1. Ni2ZnP2 (space group C2/m, No. 12): HSE06 calculated energy gap 0.00 eV
2. Sc2MgAu4Al (space group R-3m, No. 166): r²SCAN calculated energy gap 0.00 eV
3. HfPd6Au (space group P4/mmm, No. 123): r²SCAN calculated energy gap 0.00 eV
4. Na2Ti4O9 (space group C2/m): HSE06 calculated energy gap 4.79 eV
5. Ce2ThO6 (space group Immm): r²SCAN calculated energy gap 2.13 eV
6. KLi6IrO6 (space group R-3m): HSE06 calculated energy gap 1.71 eV
7. InAlF4 (space group C2/c): HSE06 calculated energy gap 3.20 eV
8. NaPaBrCl4 (space group C2/m, No. 12): r2SCAN+rVV10 calculated energy gap 1.06 eV
9. Hf2Ir3Si (space group R-3m, No. 166): r²SCAN calculated energy gap 0.00 eV
10. Cs2LiGa3F12 (space group R-3m, No. 166): r²SCAN calculated energy gap 6.61 eV
11. K2Bi2O5 (space group P1, No. 1): HSE06 calculated energy gap 3.25 eV
12. Y6CuAl2 (space group P4_2/mnm, No. 136): r²SCAN calculated energy gap 0.00 eV
13. FeNi3Zn (space group C2/m, No. 12): HSE06 calculated energy gap 0.00 eV
14. AcNiF6 (space group C2/m, No. 12): HSE06 calculated energy gap 2.66 eV
15. LiSr3RuO6 (space group R-3c, No. 167): HSE06 calculated energy gap 2.93 eV
16. SrCdPF (space group P4/nmm, No. 129): HSE06 calculated energy gap 2.01 eV
17. CaYMgZn (space group P4mm, No. 99): r²SCAN calculated energy gap 0.00 eV
18. RbNaCu2F6 (space group P4/mmm, No. 123): HSE06 calculated energy gap 1.86 eV
19. Sc2PdGa2 (space group P4/mbm): r²SCAN calculated energy gap 0.00 eV
20. Na4La3BiS8 (space group R-3m): HSE06 calculated energy gap 3.18 eV
21. Ca2GaBi2 (space group Cmc2_1, No. 36): HSE06 calculated energy gap 0.00 eV
22. SrMgAu2Ge2 (space group P-3m1): r²SCAN calculated energy gap 0.00 eV
23. Zn2CoTeO6 (space group C2/c, No. 15): HSE06 calculated energy gap 2.31 eV
24. RbInH2 (space group Cmcm): HSE06 calculated energy gap 1.49 eV
25. Ag2AsS2 (space group C2/m, No. 12): HSE06 calculated energy gap 0.00 eV
26. Cs3Na3CdCl8 (space group R-3m, No. 166): r2SCAN+rVV10 calculated energy gap 4.54 eV
27. Sc3Ir4In (space group R-3m, No. 166): r²SCAN calculated energy gap 0.00 eV
28. CeAgPb (space group P63mc): HSE06 calculated energy gap 0.00 eV
29. Na3LaU2N6 (space group C2/m, No. 12): r²SCAN calculated energy gap 1.04 eV
30. RbHgF (space group P4/nmm, No. 129): r2SCAN+rVV10 calculated energy gap 1.42 eV
31. Sc6MoO12 (space group R-3, No. 148): GW (G0W0 from r2SCAN) calculated energy gap 4.09 eV
32. InPuSn2Cl8 (space group P-1, No. 2): HSE06 calculated energy gap 2.83 eV